Task: estimate the r²SCAN result for SrNi4Cu8 (I4/mmm).
Answer: magnetic moment 0.00 μB per atom

Q: What does r2SCAN+rVV10 give for rocksalt SrSe?
A: The magnetic moment is 0.00 μB per atom.

Task: estimate the r²SCAN result for Ni₂YB₂C (I4/mmm).
Answer: magnetic moment 0.00 μB per atom

Task: estimate the r²SCAN result for Lu2CdO4 (Fd-3m).
Answer: magnetic moment 0.00 μB per atom